Simulation summary

Compound; Space group; Functional; Binding energy of the lowest direct exciton [eV]; Energy of the lowest bright exciton [eV]; Refractive index at 589 nm with excitons
C6H14N4O4S2; P-1; G0W0+BSE; 2.078; 4.886; 1.624